{"compound": "ordered Ga0.625Al0.375P0.25As0.75", "space_group": "Pm, monoclinic", "system": "neutral Vac_P center (next to 2 Al and 2 Ga), 32-atom supercell", "method": "LDA", "remark": "doubtful", "total spin moment per cell [Bohr magnetons]": 0.317, "highest spin moment of any atom [Bohr magnetons]": 0.029}